Compound & Symmetry & Case & Theory & Remark & Distance between the Ta-Ta neighbours that the load stretches most (at 12.2% shear strain) [Å] & Distance between the Ta-Ta neighbours that the load stretches most (at 14% shear strain) [Å] & Distance between the Ta-Ta neighbours that the load stretches most (at 17.5% shear strain) [Å] & Distance between the Ta-Ta neighbours that the load stretches most (at 21% shear strain) [Å] & Distance between the Ta-Ta neighbours that the load stretches most (at 22.8% shear strain) [Å] & Distance between the Ta-Ta neighbours that the load stretches most (at 24.5% shear strain) [Å] \\
\hline
Ta & Im-3m & in shear on (110) along [1-11], other stresses relaxed & r²SCAN & the structure may change to another form before the highest stress & 3.486 & 3.514 & 3.577 & 3.648 & 3.686 & 3.728 \\